Calculated properties

Formula	Symmetry	Method	Result
MoNCl	P21/m	r²SCAN	density 4.84 g/cm³; cohesive energy 4.65 eV/atom; states at Fermi level 0.18 per eV per atom
Cu2Ti2O5	C2/m	r²SCAN+U	density 4.73 g/cm³; energy above competing phases 28 meV/atom